BaSc₂Zr (space group No. 187), on the lattice of BaY2Zr by PBEsol => DOS near E_F (about ±0.2 eV) 1.611 states/eV per atom